First-principles data

[DD-r2SCAN] elemental silicon, Cd_Si defect, total magnetic moment 1 μB for q = -1 and 0 μB for q = -2 (remark: the carrier changes its orbital on the way; such barriers missed their lab check, and real ones can be far lower): classical capture barrier from the configuration-coordinate curves (electron capture at charge -1) = 0.07 eV, Marcus capture barrier (electron capture at charge -1) = 0.09 eV, Marcus capture barrier (hole capture at charge -2) = 0.96 eV
[r2SCAN] bixbyite indium sesquioxide (No. 206), Vac_O–Vac_In complex, at the In site with 6 O neighbors (average distance 2.19 Å), spin moment 1 μB in the +2 charge state and 0 μB in the +1 charge state (remark: one charge is never the lowest (negative U); a lower electronic state was found; such barriers missed their lab check, and real ones can be far lower): classical capture barrier from the configuration-coordinate curves (electron capture at charge +2) = 0.03 eV, Marcus capture barrier (electron capture at charge +2) = 0.01 eV